DFT results

When monoclinic CdMg2O3 (Cc) is calculated with HSE06, the volume per atom is 13.1 Å³/atom.